Simulation summary

Calculations on BSb (space group P-6m2) with rev-vdW-DF2 yield a density ρ of 4.805 g/cm^3, a mean nearest-neighbor separation of 2.157 Å, an a of 3.736 Å, a c-axis lattice parameter of 7.580 Å and an average Sb-site bond length (3 nearest neighbors) of 2.157 Å.